Calculated properties

r2SCAN+D3(BJ) gives C2H6Zn (space group P21/c) a lowest Γ-point phonon frequency excluding acoustic modes (imaginary reported as negative) of 49.96 cm^-1.
HSE predicts that AlNi (space group Pmmn) (remark: without LO-TO splitting) has a highest optical phonon frequency at Γ of 354 cm^-1.
GGA-PBEsol predicts that V2LuLaO8 (space group I-4m2) (+0.5% (001) biaxial strain) has a lowest Γ-point phonon frequency excluding acoustic modes (imaginary reported as negative) of 81.68 cm^-1, a ⟨ε∞⟩ of 4.360, a static refractive index n(0) averaged over directions of 2.088 and a signed birefringence (nε − nω) of 0.213.
HSE06+BSE predicts that ordered AlSCl0.5Br0.5 (space group Cm) has an exciton binding energy (lowest direct state) of 0.838 eV and a refractive index at 589 nm including excitonic effects of 2.041.
SCAN+rVV10 predicts that Sn2Al4Ca3 (space group P-62m) has a cell volume per atom of 23.5 A^3/atom.
GGA-PBEsol gives IrRu2Sc3 (space group P4/mmm) (remark: doubtful) a ħω_p (directional average) of 6.525 eV and a Drude plasma frequency for light polarized in the basal plane of 6.572 eV.
HSE predicts that MgCdZnO3 (space group Imm2) has a theoretical band gap Eg of 2.28 eV.
GGA-PBEsol predicts that BiTlK2I4Br2 (space group P1) has a cell volume per atom of 43.0 A^3/atom.